Calculated properties

Within r2SCAN, Ta3N (C222_1) is found to have an E_form of -0.7 eV atom⁻¹.
Within r2SCAN+rVV10, a film of I4_1/amd TiO2 (101) on I4/mcm Ba3SiO5 (112), coincidence cell 2 is found to have an ideal work of separation (W_sep) of 0.989 J/m2, a shortest interfacial contact distance of 1.89 angstrom and an interfacial dipole of 2.97 eV.
Fm-3m Ag(111) on P42/mnm ZnF2(100), fit 2 was studied in r2SCAN+rVV10 (remark: this method failed a lab check: work of separation), where its ideal work of separation (W_sep) equals 0.483 J/m2.
I-42d CuBS2 (103) with a P6_3/mmc BN (0001) overlayer was studied in r2SCAN+rVV10 with HSE06 band edges, where its valence-band edge of BN above that of CuBS2 equals -1.51 eV and its conduction-band edge of BN above that of CuBS2 equals 1.27 eV.
the junction between In0.125Ga0.875As0.1875Sb0.8125 and Al0.875Ga0.125As0.3125Sb0.6875 (substrate: GaSb(001)) was studied in HSE06 with spin–orbit coupling, where its conduction-band edge of Al0.875Ga0.125As0.3125Sb0.6875 above that of In0.125Ga0.875As0.1875Sb0.8125 equals 0.572 eV, its valence-band edge of In0.125Ga0.875As0.1875Sb0.8125 above that of Al0.875Ga0.125As0.3125Sb0.6875 equals 0.396 eV, its calculated bandgap of In0.125Ga0.875As0.1875Sb0.8125 equals 0.355 eV and its calculated bandgap of Al0.875Ga0.125As0.3125Sb0.6875 equals 1.32 eV.
Within r2SCAN+rVV10 with HSE06 band edges, Fd-3m PrPt2(110) on Fm-3m Li3Sb(110), fit 3 (remark: this method failed a lab check: a barrier's change between two metals on one substrate; 4f levels left out) is found to have an E_c − E_F at the interface of 0.768 eV and an E_F − E_v at the interface of 0.260 eV.
Within r2SCAN+rVV10 with HSE06 band edges, Fm-3m Co (100) deposited on P4_32_12 ZnP2 (001) (remark: this method failed a lab check: a barrier's change between two metals on one substrate) is found to have an E_c − E_F at the interface of 0.844 eV and an E_F − E_v at the interface of 1.28 eV.
P6_3/mmc Ti2AlN (0001) deposited on Pca2_1 HfO2 (100) was studied in r2SCAN+rVV10 with HSE06 band edges (remark: this method failed a lab check: a barrier's change between two metals on one substrate), where its E_c − E_F at the interface equals 1.19 eV and its E_F − E_v at the interface equals 4.85 eV.
Within r2SCAN+rVV10, a film of Pm-3m BaSnO3 (100) on I4/mmm Ba2SnO4 (001), coincidence cell 2 is found to have an ideal work of separation (W_sep) of 0.881 J/m2, a shortest interfacial contact distance of 2.09 angstrom and an interfacial dipole of 2.00 eV.
Within r2SCAN+rVV10 with HSE06 band edges, Fm-3m LaSb(100) on P42/mnm SnO2(110) (remark: this method failed a lab check: a barrier's change between two metals on one substrate) is found to have an E_c − E_F at the interface of -0.210 eV and an E_F − E_v at the interface of 3.06 eV.
Within r2SCAN+rVV10 with HSE06 band edges, Fm-3m TiN(100) on R-3c InF3(01-12) (remark: this method failed a lab check: a barrier's change between two metals on one substrate) is found to have an E_c − E_F at the interface of 1.19 eV and an E_F − E_v at the interface of 5.25 eV.
a film of Fm-3m ZrN (100) on Pm-3m Po (100) was studied in r2SCAN+rVV10, where its ideal work of separation (W_sep) equals 1.65 J/m2, its shortest interfacial contact distance equals 3.08 angstrom and its interfacial contact potential equals -2.26 eV.
Within r2SCAN+rVV10, a film of F-43m AlAs (111)A on R-3m GaGeTe (0001) is found to have an ideal work of separation (W_sep) of 0.403 J/m2, a shortest interfacial contact distance of 3.06 angstrom and an interfacial dipole of 0.754 eV.
Within r2SCAN+rVV10, a film of I4/mcm Zr2Si (101) on Fm-3m NaF (100), coincidence cell 2 is found to have a shortest interfacial contact distance of 2.21 angstrom and an interfacial dipole of 2.13 eV.
P4_2/mnm TiO2 (100) with a P-3m1 La2O3 (01-11) overlayer was studied in r2SCAN+rVV10 with HSE06 band edges, where its valence-band edge of La2O3 above that of TiO2 equals 0.750 eV and its conduction-band edge of La2O3 above that of TiO2 equals 2.65 eV.
the junction between Ge and In0.25Al0.75As (substrate: GaAs(110)) was studied in HSE06 with spin–orbit coupling (remark: this method failed a lab check: barrier for electrons), where its conduction-band edge of In0.25Al0.75As above that of Ge equals 0.0208 eV.
Within r2SCAN+rVV10, Pm-3n V3Sn(100) on Fd-3m C(110), fit 4 is found to have a shortest interfacial contact distance of 1.94 angstrom.
V (110) on LiTaO3 (11−20) (lithium niobate structure) was studied in r2SCAN+rVV10, where its interface spacing equals 1.28 angstrom.
Within r2SCAN+rVV10 with HSE06 band edges, P4_2/nmc Zn3P2 (001) with a F-43m ZnSe (100) overlayer is found to have a valence-band edge of ZnSe above that of Zn3P2 of -0.695 eV and a conduction-band edge of ZnSe above that of Zn3P2 of 0.475 eV.
Within r2SCAN+rVV10 with HSE06 band edges, Pm-3m KMnF3 (110) with a F-43m CdS (110) overlayer, coincidence cell 2 is found to have a valence-band edge of CdS above that of KMnF3 of 0.336 eV and a conduction-band edge of CdS above that of KMnF3 of -2.63 eV.
a film of Pm-3m TmMg (111) on Fm-3m CdF2 (111), coincidence cell 3 was studied in r2SCAN+rVV10 (remark: this method failed a lab check: work of separation), where its ideal work of separation (W_sep) equals 3.61 J/m2.
a film of P4/nmm BaHI (001) on Pn-3m SiC2N4 (100) was studied in r2SCAN+rVV10, where its ideal work of separation (W_sep) equals 0.158 J/m2, its shortest interfacial contact distance equals 2.84 angstrom and its interfacial dipole equals 1.03 eV.
a film of F-43m ZnSe (111)A on R-3m Bi2Se3 (0001) was studied in r2SCAN+rVV10, where its ideal work of separation (W_sep) equals 0.382 J/m2, its shortest interfacial contact distance equals 2.79 angstrom and its interfacial dipole equals 0.370 eV.
Within r2SCAN+rVV10, a film of P6_3/mmc Ru (0001) on Pm-3m MgAu (111) is found to have an ideal work of separation (W_sep) of 2.87 J/m2, a shortest interfacial contact distance of 2.74 angstrom and an interfacial contact potential of 0.810 eV.